{"formula": "Rb2AcUTe4", "sg": "P2/m", "xc": "r2SCAN+rVV10", "mean Bader effective charge Q_B of Rb [e]": 0.78, "mean Bader effective charge Q_B of Ac [e]": 1.91, "mean Bader effective charge Q_B of U [e]": 1.74, "mean Bader effective charge Q_B of Te [e]": -1.30}